Calculated properties

ZrTaSn2S8 [P2/m] | MGGAC | density of states within about 0.4 eV of the Fermi level 0.233 states/eV per atom
AlB2-type NbB2 [P6/mmm], Cd substituting for Nb, 1 in 8 | TM | density of states within about 0.4 eV of the Fermi level 0.330 states/eV per atom
TaSi2 (tantalum disilicide) [P3212], Pd-for-Si substitution, 1 in 18 | HSE06 | density of states within about 0.4 eV of the Fermi level 0.238 states/eV per atom
Nb6MoCr [I4/mmm] | vdW-DF2 | density of states within about 0.4 eV of the Fermi level 1.164 states/eV per atom
V15Ru [Pm-3m], neutral C interstitial, 32-atom cell | MS-B86bl | density of states within about 0.4 eV of the Fermi level 1.264 states/eV per atom
ZrPdTe4 [P-3m1], Hf substituting for Zr, 1 in 4 | vdW-DF3-opt1 | density of states within about 0.4 eV of the Fermi level 0.449 states/eV per atom
Ta3S2 [I4/mmm] | r²SCAN+rVV10 | density of states within about 0.4 eV of the Fermi level 0.470 states/eV per atom
Sr2Cu3Ga4Ge [P-4m2], Si-for-Ga substitution (site 1 of 3), 6.25% Si | WC | density of states within about 0.4 eV of the Fermi level 0.373 states/eV per atom